Computed values

Crystal, Symmetry, System, Functional, Average Zr–Si bond length [Å], Average Zr–Ir bond length [Å], Average first-neighbour Si–Si interatomic distance [Å], Average Si–Ir bond length [Å], Average first-neighbour Ir–Ir interatomic distance [Å]
Zr2Si0.75Ir0.25, I4/mcm, random alloy, r²SCAN, 2.82, 2.83, 2.69, 2.68, 2.68